hcp elemental cadmium, structure optimized with r2SCAN; LAK; ballistic conductance per area (across the (0001) plane) 0.572 ×10¹⁵ S/m²; ballistic conductance per area (across the (10-10) plane) 0.566 ×10¹⁵ S/m²; ballistic conductance per area (across the (11-20) plane) 0.610 ×10¹⁵ S/m²; ballistic conductance per area (across the (10-11) plane) 0.594 ×10¹⁵ S/m²
clean molybdenum (110) surface, reaction MoCp2H2 → C10H11Mo* + H* (by C-H scission; MoCp2H2 = bis(cyclopentadienyl)dihydridomolybdenum) at a full inhibitor layer of acetylacetone (enol) (bound by Hacac → C5H7O2* + ½ H2; 3.3 per nm²), less one molecule per cell,, slab cell with a surface area of 1.54 nm²; rev-vdW-DF2//r2SCAN+rVV10 (remark: not checked against measurements; the top may be a constrained point on the way into the layer); transition-state energy (relative to the separated reactants) 1.38 eV; activation barrier (from the adsorbed state) 2.07 eV; shift of the transition-state energy by the inhibitor (inhibited less uninhibited surface, each at its best site) 4.14 eV
H<sub>2</sub> adsorbed on the Rh(111) surface with 1.3 preadsorbed acetylacetonate ligands per nm², 1.57 nm² cell, acac: acetylacetonate; rev-vdW-DF2 (remark: this method missed its lab check on clean surfaces; it may split as it lands); adsorption energy (negative if bound) -0.46 eV
amorphous SiO<sub>2</sub> with one added Be atom, charge state +2, E<sub>F</sub> at midgap, averaged over the lowest-energy site of each cell; PBEsol on r2SCAN geometries (remark: not checked against measurements; a learned potential made the glass); solution energy (against bulk Be) 1.03 eV; solution energy (against a free Be atom) -2.95 eV
amorphous La2O3, reaction La-O + HF → La-F + H-O of one molecule with one La-O bond, mean over 3 typical bonds; rev-vdW-DF2 on r2SCAN+rVV10 geometries (remark: the same calculation in r2SCAN+rVV10 missed its lab check on reaction energies; a learned potential made the glass; the search is unsure in glasses with a metal; at some sites the attacked bond doesn't fully break); reaction energy (from the free gas and the empty glass, negative if favourable) -1.31 eV
adsorbed AlCl3 on clean GaN(10-10), molecularly adsorbed at 1.01 per nm²; RPA+rSE@PBEsol//r2SCAN+rVV10 (remark: not checked against measurements; counts from the monomer, though the vapour can be largely dimers; at best metastable, as a reacted form is lower in r2SCAN+rVV10); adsorption energy (negative if bound) -3.31 eV
*Mo(NH<sub>2</sub>)(HF)F<sub>2</sub> → *Mo(NH<sub>2</sub>)F<sub>2</sub> + *HF on β-Mo<sub>2</sub>N(001) (Mo/N-terminated); r2SCAN+rVV10//rev-vdW-DF2 (remark: this method puts whole depositions too far uphill); reaction energy (each species adsorbed separately) -0.11 eV
RhSi (space group Pnma), 0.2 at.% excess Si; r2SCAN + transition-state theory with r2SCAN vibrations (remark: this method missed its lab check on diffusion in compounds; a lower path may exist); Arrhenius activation energy at 300 °C of the net-transport (not tracer) diffusivity of Si (along c) 1.92 eV; log10 of the net-transport (not tracer) diffusivity of Si in cm²/s at 100 °C (along c) -28.2; log10 of the net-transport (not tracer) diffusivity of Si in cm²/s at 300 °C (along c) -19.1; log10 of the net-transport (not tracer) diffusivity of Si in cm²/s at 400 °C (along c) -16.6; prefactor of the net-transport (not tracer) diffusivity of Si (along c) 0.006 cm²/s; activation volume of the net-transport (not tracer) diffusivity of Si (along c) 0.10 atomic volumes
pair of neutral Sr and Re atoms in vacuum, lowest state found, referenced to the free atoms; scalar-relativistic MP2 (remark: not checked against measurements; lacks spin-orbit coupling, which matters here); interaction energy (1.1 Å apart) 142.1 eV; interaction energy (1.2 Å apart) 90.03 eV; interaction energy (1.3 Å apart) 57.44 eV; interaction energy (1.4 Å apart) 36.36 eV; interaction energy (1.5 Å apart) 22.61 eV; interaction energy (1.8 Å apart) 5.278 eV
the gas-phase ion-pair formation e⁻ + SiH2(NMe2)2 → SiH(NMe2)2⁺ + H⁻ + e⁻; B2GP-PLYP-D3(BJ)//ωB97X-D3(BJ) (remark: not checked against measurements); thermochemical threshold energy at 0 K 8.66 eV
bare Si0.5Ge0.5(100), with buckled dimers (p(2×2)), etch step Br2(g) → Br (on 1 Ge) + Br (on 1 Si) (Br2 breaking its Br-Br bond), 1.22 nm² slab model; r2SCAN+rVV10 (remark: one random arrangement of the alloy); zero-point correction to the reaction energy (from the separated reactants to the product) 0.04 eV
CH3NH adsorbed on Al-terminated θ-CuAl2(001); rev-vdW-DF2; shortest bond from adsorbate N to surface Al 1.99 Å; C-H bond length within the adsorbate 1.10 Å; C-N bond length within the adsorbate 1.49 Å; N-H bond length within the adsorbate 1.03 Å
gas-phase reaction WF5Cl → WF4Cl + F; ωB97M-V//PBE0-D3(BJ); bond dissociation enthalpy at 298 K 437.1 kJ/mol; Gibbs energy of reaction at 298 K and 1 bar 391 kJ/mol; Gibbs energy of reaction at 500 K and 1 bar 359 kJ/mol; Gibbs energy of reaction at 700 K and 1 bar 327 kJ/mol
clean tungsten (110) surface, reaction Mo(PhEt)2 → C16H19Mo* + H* (by C-H scission; Mo(PhEt)2 = bis(ethylbenzene)molybdenum) at a full inhibitor layer of (dimethylamino)trimethylsilane (bound by SiMe3(NMe2) → SiC5H14N* + ½ H2; 2.0 per nm²), less one molecule per cell,, slab cell with a surface area of 1.48 nm²; r2SCAN+rVV10; Bader charge of the reacting C atom at the transition state -0.42 e; Bader charge of the reacting H atom at the transition state -0.21 e
AlAs (aluminium arsenide), P<sub>As</sub>, uncharged defects, concentration 1×10^20 cm^-3; HSE06 (partly with r2SCAN force constants) + T-matrix and Boltzmann transport (remark: the same calculation in r2SCAN missed its lab check); reduction of the lattice thermal conductivity at 300 K 36 %; added thermal resistivity at 300 K 5.6 m K/kW
4H-carborundum, Mo<sub>C</sub>, 4H structure, Mo relaxed to an interstitial-like position next to the vacant hexagonal carbon site, defect charge +2; HSE06 hybrid DFT (remark: from a small supercell, whose images affect the defect strongly); on-site force constant of Mo (softest direction) 21.4 eV/Å²; on-site force constant of Mo (intermediate direction) 40.4 eV/Å²; on-site force constant of Mo (stiffest direction) 40.8 eV/Å²
Hf<sub>0.5</sub>Zr<sub>0.5</sub>O<sub>2</sub> in the orthorhombic Pbcn structure with 3.12% Si substitution on the cation sublattice, fully relaxed Zr<sub>16</sub>Hf<sub>15</sub>SiO<sub>64</sub> supercell, one special quasi-random structure; r2SCAN meta-GGA (remark: not checked against measurements); energy relative to the polar Pca21 phase 32.9 meV per formula unit
clean ruthenium (0001) surface, MoCl5 adsorbed on a full inhibitor layer of aniline (bound by aniline → C6H6N* + ½ H2; 1.9 per nm²), less one molecule per cell,, slab cell with a surface area of 1.57 nm²; r2SCAN+rVV10 (remark: not checked against measurements); molecular adsorption energy (negative if bound) -6.19 eV
amorphous multicomponent oxide with In, Ga and Zn cations in a mole ratio of 2:1:2, Zn atom (bonded to 4 O; 2.25 Å from the defect) at an O vacancy holding one H (charge -1; as H on metal; the missing O was bonded to 3 In and 1 Ga; nearest metals Ga at 1.6 Å, In at 2.2 Å, In at 2.4 Å, In at 2.5 Å and Ga at 3.4 Å); HSE06 on r2SCAN geometries (remark: such values missed their lab check; a learned potential made the glass; the structure isn't a minimum in HSE06; it may ionize in a larger cell; metals trap two of the electrons, and in HSE06 such forms are almost never as stable as charge +1); quadrupole coupling C_Q of ⁶⁷Zn 29.2 MHz
one iron atom on an unsupported, defect-free monolayer of 1H-WS<sub>2</sub>, where the atom settles on the sheet; r2SCAN+rVV10; Bader charge of Fe 0.66 e; Hirshfeld moment of Fe 2.28 μB; net spin moment 2 μB; shortest Fe-S distance 2.14 Å; shortest Fe-W distance 2.54 Å
gaseous Ru(acac)2, name: bis(acetylacetonato)ruthenium; ωB97M-V without VV10//ωB97X-D3(BJ) (remark: not checked against measurements); mean static electronic polarizability 27.3 Å³
gas-phase dissociative ionization e⁻ + GeCl(OMe) → Ge(OMe)⁺ + Cl + 2 e⁻; CCSD(T)//ωB97X-D3(BJ) (remark: not checked against measurements); thermochemical threshold energy at 0 K 10.73 eV
solution equilibrium [Bi(H<sub>2</sub>O)<sub>8</sub>]^3+ + C<sub>2</sub>H<sub>7</sub>NO <=> [Bi(C<sub>2</sub>H<sub>8</sub>NO)(OH)(H<sub>2</sub>O)<sub>5</sub>]^3+ + 2 H<sub>2</sub>O with water as the solvent, ligand, in any protonation state: ethanolamine; LC-ωPBE-D3(BJ)/SMD//B3LYP-D4 with no outer waters (remark: the same calculation in ωB97M-V/SMD missed its lab check; the method's mean absolute error on like measurements is 8.8 log units); log10 of the binding constant at 25 °C 8.3
HfSiO4 (space group I41/amd), In on Si's site; r2SCAN with HSE06 band edges + a polaron self-interaction correction (remark: such peaks were too low in GaN; this method missed its lab check on levels); emission peak if radiative (electron capture at charge 0) 4.52 eV